DFT results

Formula & Case & Functional & Remark & E_ads of the molecule (negative = bound) [eV] \\
\hline
W(110)-(2×1)-O (0.5 ML, threefold hollow sites) & bis(ethylcyclopentadienyl)ruthenium adsorbed on a full inhibitor layer of (dimethylamino)trimethylsilane (bound by SiMe3(NMe2) → SiC3H9* + C2H6N*; 1.2 per nm²), less one molecule per cell,, simulation cell cross-section 1.70 nm² & r2SCAN+rVV10 & not checked against measurements & -1.16 \\
Ru(0001), with a quarter layer of O in hcp hollows (2×2) & MoCl5 adsorbed on a full inhibitor layer of aniline (bound by aniline → C6H6N* + ½ H2; 4.0 per nm²), 1.76 nm² cell & optB88-vdW//r2SCAN+rVV10 & not checked against measurements; the adsorbed precursor is ionized, so this holds only at about one per cell & -1.56 \\
bare Cu(111) surface & Mo(C6H6)2 adsorbed, simulation cell cross-section 0.88 nm² & rev-vdW-DF2//r2SCAN+rVV10 & this method missed its lab check on desorption; a structure isn't fully relaxed & -0.92 \\
bare TiN(100) slab & bis(cyclopentadienyl)cobalt adsorbed, simulation cell cross-section 1.16 nm² & RPBE//r2SCAN+rVV10 & not checked against measurements & 0.28 \\
OH-terminated amorphous HfO2 (6.7 OH nm⁻²) & tetrakis(dimethylamido)hafnium adsorbed on a full inhibitor layer of HCOOH (bound by HCOOH + OH* → CHO2* + H2O; 6.7 per nm²), simulation cell cross-section 1.19 nm² & optB88-vdW//r2SCAN+rVV10 & not checked against measurements; one patch of a glass that a learned potential made & -1.37 \\
OH-terminated amorphous SiO2 (4.1 OH nm⁻²) & GaCl3 adsorbed on a full inhibitor layer of (dimethylamino)trimethylsilane (bound by SiMe3(NMe2) + H* → SiC3H9* + C2H7N; 2.8 per nm²), less one molecule per cell,, simulation cell cross-section 1.45 nm² & optB88-vdW//r2SCAN+rVV10 & not checked against measurements; one patch of a glass that a learned potential made; the slab has a lower form & -1.05 \\
a-Si3N4 with 4.3 NH2/nm² and 4.3 NH/nm² & HfCl4 adsorbed on a full inhibitor layer of octylphosphonic acid (bound by OctPO3H2 + NH2* → PC8H18O3* + NH3; 4.3 per nm²), simulation cell cross-section 1.16 nm² & HSE06-D3(BJ)//r2SCAN+rVV10 & not checked against measurements; one patch of a glass that a learned potential made; the slab has a lower form & -0.49 \\
amorphous MoO3 with an OH density of 4.1 nm⁻², as a model of native Mo oxide & H2 adsorbed on a full inhibitor layer of acetic acid (bound by AcOH + OH* → C2H3O2* + H2O; 4.1 per nm²), simulation cell cross-section 1.46 nm² & r2SCAN+rVV10 & this method missed its lab check on layers' densities and losses; one patch of a glass that a learned potential made; the reference surface relaxed to a lower form & -0.07 \\